Calculations on the (210) face of GaMg3O in Pm-3m, no. 221 with DFT-PBEsol yield a work function of 3.54 eV.
Calculations on the (11-22) face of NiAs-type manganese bismuth with DFT-r2SCAN yield a work function of 4.19 eV.
Calculations on the (100) face of B20 manganese monosilicide in P213, no. 198 with DFT-r2SCAN yield a work function of 4.38 eV.
With DFT-r2SCAN, we obtain for the (0001) face of Pt3Na2Sb in R-3m, no. 166 a work function of 3.53 eV.
Calculations on the (111) face of Ga2Pd in Fm-3m, no. 225 with DFT-r2SCAN yield a work function of 4.31 eV.
With DFT-PBEsol, we obtain for the (10-10) face of Sc2AsTe in P63/mmc, no. 194 a work function of 3.87 eV.
Calculations on the (100) face of WV2 in Fd-3m, no. 227 with DFT-r2SCAN yield a work function of 3.94 eV.
With DFT-r2SCAN, we obtain for the (10-1) face of PdCa2Si in P21/m, no. 11 a work function of 1.87 eV.
With DFT-r2SCAN, we obtain for the (150) face of AgBaNa in Cmcm, no. 63 a work function of 2.57 eV.
With DFT-r2SCAN, we obtain for the (102) surface of Pt5SiSb in P4/mmm a work function of 4.95 eV.
Calculations on the (01-11) surface of SnTe2 in P-3m1 with r2SCAN+rVV10 yield a work function of 5.33 eV.
Calculations on the (10-14) face of AlPt2Sr in R-3m, no. 166 with DFT-PBEsol yield a work function of 3.97 eV.
With DFT-r2SCAN, we obtain for the (010) face of Cu2Ni2MnGd in Imm2, no. 44 a work function of 3.82 eV.
In experiments on LaS (phase not stated), the work function is 3.73 eV (1500 K, thermionic emission). Calculations on the (21-30) surface of LaS in P63/mmc with DFT-r2SCAN yield a work function of 2.62 eV.
With DFT-r2SCAN, we obtain for the (110) face of Zn4Pd3 in Immm, no. 71 a work function of 4.71 eV.
Calculations on the (001) face of Al4ZnNi in P4/mmm, no. 123 (spin-paired calculation) with DFT-r2SCAN yield a work function of 4.00 eV.
Calculations on the (101) face of ZnCo7B4 in Cmmm, no. 65 with DFT-r2SCAN yield a work function of 4.70 eV.
With DFT-r2SCAN, we obtain for the (201) surface of Mn2Pd5Sn in Pbam a work function of 4.60 eV.
With DFT-r2SCAN, we obtain for the (111) face of purple gold (AuAl2) a work function of 4.51 eV.
Calculations on the (013) face of Hf3CN in Fddd, no. 70 with DFT-r2SCAN yield a work function of 3.41 eV.
With DFT-r2SCAN, we obtain for the (100) face of Ir3AuO8 in Cmmm, no. 65 a work function of 6.55 eV.
With DFT-r2SCAN, we obtain for the (131) face of Re2BaSi2 in Fddd, no. 70 a work function of 3.57 eV.
With DFT-r2SCAN, we obtain for the (100) face of GaLi2 in Cmcm, no. 63 a work function of 2.59 eV.
With r2SCAN+rVV10, we obtain for the (112) face of Pd5GeSb in P4/mmm, no. 123 a work function of 4.88 eV.
Calculations on the (11-20) face of AlGe2Si2As in P3m1, no. 156 with DFT-r2SCAN yield a work function of 4.86 eV.
Calculations on the (310) face of Nb2B in P42/mnm, no. 136 with DFT-r2SCAN yield a work function of 4.01 eV.
With DFT-r2SCAN, we obtain for the (114) face of vanadium monoboride (VB) in I41/amd, no. 141 a work function of 4.13 eV.
With DFT-PBEsol, we obtain for the (112) face of ReW in P4/nmm, no. 129 a work function of 4.24 eV.
Calculations on the (150) face of ScMo2C2H in Immm, no. 71 with DFT-PBEsol yield a work function of 3.39 eV.
Calculations on the (01-13) surface of As5Te4 in P-3m1 with r2SCAN+rVV10 yield a work function of 4.50 eV.
With DFT-r2SCAN, we obtain for the (10-10) face of SnIrMg2 in P63/mmc, no. 194 a work function of 4.05 eV.
Calculations on the (221) surface of Heusler LiPd2Ga in Fm-3m with DFT-r2SCAN yield a work function of 3.85 eV.